First-principles data

In5GaAl2O12 (space group P1) | DFT-r2SCAN (remark: without LO-TO splitting) | highest zone-center phonon: 714 cm⁻¹
AlHPRb (space group P6_3mc), -1.5% biaxial strain parallel to (0001) | B3LYP+SOC (remark: without LO-TO splitting) | highest zone-center phonon: 1681 cm⁻¹
Al2AsIn4PSb4 (space group C2), under 3 GPa pressure | DFT-r2SCAN (remark: without LO-TO splitting) | highest zone-center phonon: 365 cm⁻¹
HfS5SeSn2 (space group Cm), ε_[001] = -4.5%, uniaxial | rVV10 (remark: without LO-TO splitting) | highest zone-center phonon: 314 cm⁻¹
CoNb2Ni3 (space group R-3m) | MACE-MPA-0 (machine-learned potential) (remark: without LO-TO splitting) | highest zone-center phonon: 359 cm⁻¹
Hg2S5Zn3 (space group R3m), ε_[11-20] = +1%, uniaxial | SevenNet-l3i5 (machine-learned potential) (remark: without LO-TO splitting) | highest zone-center phonon: 313 cm⁻¹
CaHMgP (space group R-3m), +2% biaxial strain parallel to (11-20) | MACE-MPA-0 (machine-learned potential) (remark: without LO-TO splitting) | highest zone-center phonon: 1069 cm⁻¹
GaLi2Mg2O6Tl (space group C2), -0.75% biaxial strain parallel to (001) | DFT-PBEsol (remark: without LO-TO splitting) | highest zone-center phonon: 583 cm⁻¹